Simulation summary

optB88-vdW//rev-vdW-DF2 predicts that the reaction Cu(Me-amd)* → Cu(CH3NC(CH3)NCH2)* + H* on Cu(111) (Me-amd: N,N'-dimethylacetamidinate) (remark: the same calculation in rev-vdW-DF2 missed its lab check) has an E$_{a}$ from the adsorbed reactant of 1.06 eV and a transition-state energy relative to the gas-phase reactant of -2.03 eV. ωB97M-V/SMD//B3LYP-D4 gives the first intermediate in the aqueous cleavage of the Si-N bond of Si(NHSiH3)3-NH2 (a cluster model of silicon nitride) by HF with HCl (3 further explicit waters, etchant at 1 mol/L, its parts already together, associative path; at this point: adduct) a Wiberg index of the scissile Si–N bond to the leaving group of 0.44, a q$_{IAO}$(central Si) of 1.75 e, a partial charge on the leaving nitrogen from intrinsic atomic orbital analysis of -0.77 e and a WBI of the newly formed Si–F bond of 0.44.